a-InZnO (In:Zn = 1:1), O atom (bonded to 3 Zn; 3.59 Å from the defect) at an O vacancy (charge +2; the missing O was bonded to 2 In and 1 Zn; nearest metals In at 2.0 Å, In at 2.1 Å, Zn at 2.8 Å, Zn at 3.3 Å and Zn at 3.5 Å) | LAK on r²SCAN geometries (remark: such values missed their lab check; a learned potential made the glass) | C_Q(¹⁷O) 3.77 MHz